Simulation summary

Task: estimate the GAM result for InZr₂ (P6₃/mmc) (remark: without LO-TO splitting).
Answer: highest-frequency Γ mode without LO–TO splitting 216 cm^-1

Q: What does DFT (PBEsol) give for SrGeNb2O8 (C2/m) (-1% biaxial strain in the (001) plane)?
A: The strain energy Es is 1.068 meV/atom and the mean biaxial stress (tension positive) is -1.135 GPa.